Crystal & Space group & Case & Theory & Remark & Result \\
\hline
Ba2OsHO6 & Cm & Rb substituting for Ba, 1 in 10 & DFT-PBEsol & not the ground state; doubtful: the moment doesn't fit the electron count, so bands are partly filled on this k-mesh & net spin moment of the cell 3.851 μB; largest spin moment on one atom 0.365 μB \\
Sn2TiS2Te3Se & Cm & - & PET-OMat-S (machine-learned potential) & doubtful: it includes the strain energy of another functional's geometry & energy of mixing from TiSn2S2Se4 and TiSn2S2Te4 in the C2/m structure -9.000 meV/atom \\
HfTi2Cu3Ga3 & Amm2 & - & PET-OMat-S (machine-learned potential) & - & volume 15.2 Å³/atom \\
NbRuCu4 & F-43m & Pd substituting for Ru, 25% Pd & AM05 & - & density of states within about 0.4 eV of the Fermi level 0.525 states/eV per atom \\
Al5RuTi & P4/mmm & v_{Ti}^0 defect, relative to the pure elements, supercell of 28 atoms & DFT-r2SCAN & - & formation energy 1.72 eV \\
Ni2PdPt & P4/mmm & v_{Ni}^0 defect, 32 atoms/cell & DFT-PBEsol & doubtful & net spin moment of the cell 16.1 μB \\
GaAu2Mg3Ca2 & Cm & (010) face, 8.7-Å-thick slab & SOGGA & doubtful: it includes the strain energy of another functional's geometry & surface energy 0.99 J/m2 \\
GaRhRuTa & I-4m2 & (100) face, 4.1-Å-thick slab & DFT-HSE06 & - & calculated band gap 0.00 eV \\
Pd5ZrSc4 & P4/mmm & Mg_{Sc} defect (site 2 of 2), Mg doping level: 5% & HSE12 & doubtful: the cell isn't fully relaxed & density of states within about 0.4 eV of the Fermi level 0.523 states/eV per atom \\
HfGeO4 & P4/nbm & - & SevenNet-0 (machine-learned potential) & - & shear modulus (Hill average) 70.13 GPa; Young's modulus (Hill average) 191.5 GPa; elastic constant C11 342.4 GPa; elastic constant C12 206.3 GPa; elastic constant C13 146.4 GPa; elastic constant C33 451.7 GPa \\
Al3Ga4AsSb6 & P1 & v_{Ga}^0 defect (site 4 of 4), 42 atoms/cell & DFT-PBEsol & doubtful: the moment doesn't fit the electron count, so bands are partly filled on this k-mesh & net spin moment of the cell 0.837 μB; largest spin moment on one atom 0.076 μB \\
ordered Mg0.2Cd0.4Hg0.4S & I-4m2 & (100) face, 6.2-Å-thick slab & DFT-PBEsol & - & surface energy 0.42 J/m2 \\
WCoSrBaO6 & F-43m & v_{Ba}^0 defect, relative to the pure elements, supercell of 40 atoms & DFT (LDA) & not the ground state; doubtful: it includes the strain energy of another functional's geometry & formation energy 7.29 eV \\
AsP & R-3m & Te_{P} defect, on 1 of 26 sublattice sites & HSE06+D3(BJ) & - & density of states within about 0.4 eV of the Fermi level 0.171 states/eV per atom \\
Ga5InP6 & P-4m2 & Cu_{i}^0 defect, relative to the pure elements, supercell of 24 atoms & DFT-r2SCAN & - & formation energy 2.30 eV \\
SnTiS3Se & Cm & 2D form, thickness 1 layer & DFT (LDA) & - & calculated band gap 0.00 eV \\
ordered InP0.375As0.125Sb0.5 & Pm & - & DFT-HSE06 & - & calculated gap between filled and empty levels 0.083 eV \\
CuKO2 & Cmcm & (100) face, 4.5-Å-thick slab & DFT-HSE06 & - & mean distance to the nearest neighbour 1.985 Å; distance between the film's outermost nuclei 2.554 Å; shortest distance between two atoms 1.802 Å \\
stannite SnZnCu2S4 & - & Fe_{Sn} defect, on 1 of 4 sublattice sites & DFT-HSE06 & - & calculated widest gap near the Fermi level 1.111 eV; calculated gap between filled and empty levels 0.000 eV; net spin moment of the cell 4 μB; largest spin moment on one atom 3.817 μB \\
ThFe2Ge2 & I4/mmm & (101) surface, 7.5 Å film & DFT-HSE06 & doubtful: the cells may differ in a second way, such as a distortion that only some of them made, so their differences needn't come from the stated change & density of states within about 0.2 eV of the Fermi level 0.418 states/eV per atom \\
Hf2TeS3 & P-3m1 & - & HSE06+D3(BJ) & doubtful: it includes the strain energy of another functional's geometry & formation energy -1.62 eV/atom \\
Cr23C6 & Fm-3m & Lu_{Cr} defect (3-fold site), on 1 of 23 sublattice sites & DFT-HSE06 & - & substitution energy 1.33 eV \\
SnIr2Sr2 & C2/c & - & MS0 & doubtful: it includes the strain energy of another functional's geometry & formation energy -0.40 eV/atom \\
HfGeS & P4/nmm & Al_{Ge} defect, on 1 of 8 sublattice sites & SevenNet-l3i5 (machine-learned potential) & - & substitution energy 0.11 eV \\
VGe & P2_13 & (001) face, 4.8-Å-thick slab & PET-OMat-S (machine-learned potential) & doubtful & surface energy 1.17 J/m2 \\
Sn2ZnAg6 & Immm & v_{Ag}^0 defect (10-fold site), relative to the pure elements, supercell of 27 atoms & DFT-r2SCAN & - & formation energy 0.63 eV \\
CaMgZn2Al2 & P-3m1 & Ga substituting for Zn, 1 in 12 & mBEEF & doubtful: it includes the strain energy of another functional's geometry & substitution energy -0.25 eV \\
Al7NiRu6 & R-3 & - & DFT-HSE06 & - & density of states within about 0.4 eV of the Fermi level 0.352 states/eV per atom \\
Mg2Cd3Se2Te3 & I-4m2 & (100) surface, 8.9 Å film & WC & doubtful: it includes the strain energy of another functional's geometry & surface energy 0.35 J/m2 \\
Nb3Co2Cu & P4/mmm & - & DFT-PBEsol & - & density of states within about 0.4 eV of the Fermi level 1.026 states/eV per atom \\
Ga4La3Cl & I4/mcm & S_{Cl} defect, on 1 of 4 sublattice sites & DFT-PBEsol & - & substitution energy -0.60 eV \\
β-GaSe & - & Ge_{Se} defect, on 1 of 16 sublattice sites & r2SCAN+rVV10 & - & lattice constant a 3.793 Å; lattice constant c 15.82 Å; mean distance from the doped site to its 3 nearest neighbours 2.347 Å; change in volume per atom -0.295 % \\